## Sr₂Sb₂Te, (101)-cut slab, roughly 12 angstroms thick, using the ordered phase's crystallographic axes
hybrid DFT (HSE06) results
remark: doubtful
electron affinity: 2.34 eV

## Nb₄Cu₃ (Cmmm), Co_Cu, 1 of 12 replaced
hybrid DFT (HSE06) results
density of states within about 0.4 eV of the Fermi level: 0.716 states/eV per atom

## Ca₂Au₃Sn₂ (C2/m), V_Ca⁰ (next to 7 Au, 1 Ca and 6 Sn), supercell of 42 atoms
WC results
density of states within about 0.4 eV of the Fermi level: 0.373 states/eV per atom

## Ga7NAs6 (I-4m2), In substituting for Ga (site 2 of 4), 1 in 14
M08-SO results
calculated widest gap near the Fermi level: 2.385 eV
calculated gap between filled and empty levels: 2.385 eV

## Ca₂MnRe₃O₁₆ (Cm)
GAM results
hole mass (harmonic mean over directions): 5.180 m_e

## Zr₂CuAs₄ (P4̄m2), P_As (site 1 of 3), 1 of 16 replaced
DFT (LDA) results
density of states within about 0.4 eV of the Fermi level: 0.264 states/eV per atom

## Ag₂HfCl₆ (P3̄1m)
HISS+SOC results
calculated smallest direct gap: 4.914 eV

## HgZn₃S₄ (Pm), Te_S (site 5 of 8), 1 of 16 replaced
hybrid DFT (HSE06) results
calculated widest gap near the Fermi level: 1.720 eV
calculated gap between filled and empty levels: 1.720 eV

## Hf2Zr3Se4Te6 (Cm), sheet, 1 layer
DFT (r2SCAN) results
work function: 4.94 eV

## Pb₃CdS₄ (Imm2), (100) slab, 10.1 Å thick
r2SCAN+rVV10 results
calculated smallest direct gap: 1.127 eV

## Zr₂VAl₃ (R3̄m)
r2SCAN+SOC results
density of states within about 0.4 eV of the Fermi level: 0.828 states/eV per atom

## HfCo6Ga5 (Cmmm), (010) surface, 18.3 Å film
hybrid DFT (HSE06) results
remark: doubtful: it includes the strain energy of another functional's geometry
surface energy: 0.71 J/m2

## CoNi4 (I4/m), (110) surface, 7.8 Å film
hybrid DFT (HSE06) results
calculated band gap: 0.00 eV

## Co3Ag3Cu (R3m), (11-20) surface, 6.7 Å film
DFT (PBEsol) results
surface energy: 1.49 J/m2

## Nb₂Pd (I4/mcm), (101) slab, 4.0 Å thick
DFT (r2SCAN) results
density of states within about 0.2 eV of the Fermi level: 0.857 states/eV per atom

## Sr4ZnIn (P4/mmm), neutral Sr vacancy (4-fold site), 24-atom cell
hybrid DFT (HSE06) results
remark: doubtful: a label or description may not fit the structure that was computed
density of states within about 0.4 eV of the Fermi level: 0.676 states/eV per atom